A two-dimensional (2D) nanosheet of Sn₂ZrS₂Se₄ in Cm, monoclinic (2-layer) was studied in HSE06+D3, where its cleavage energy E_cl equals 0.2 J/m2.
The Ag_Ta defect in B1 tantalum monocarbide (site fraction 1/27) was studied in DFT-PBEsol, where its electronic density of states near the Fermi level (within about 0.4 eV) equals 0.290 states/eV per atom.
The (112̄0) surface of AuRbCsCl in R3m, rhombohedral (12.0 Å thin film) was studied in hybrid DFT (HSE06), where its ⟨d_NN⟩ equals 3.360 Å, its vertical distance between the film's topmost and bottommost nuclei equals 10.14 Å and its shortest nearest-neighbor distance equals 3.235 Å.
A (001) film of SrCa4Au2 (about 8 Å thick (on the ordered crystal's own axes)) was studied in MS-PBEl, where its electron work function equals 2.5 eV.
Ni₂Co₅ in C2/m, monoclinic was studied in hybrid DFT (HSE06) (remark: doubtful: it includes the strain energy of another functional's geometry), where its formation energy equals -0.1 eV/atom.
The (112̄0) surface of RhTi₂C in R3̄m, rhombohedral (7.4 Å thin film) was studied in r²SCAN+SOC, where its electronic density of states near the Fermi level (within about 0.2 eV) equals 0.693 states/eV per atom.
Within hybrid DFT (HSE06), the Li_Mg defect (8-fold site) in Au₃Mg₅ in P6₃/mcm, hexagonal (site fraction 1/20) (remark: doubtful) is found to have an electronic density of states near the Fermi level (within about 0.4 eV) of 0.269 states/eV per atom.
Within DFT (r2SCAN), MgHg2Zn2Te5 in R3m is found to have a mean atomic volume of 32 A^3/atom.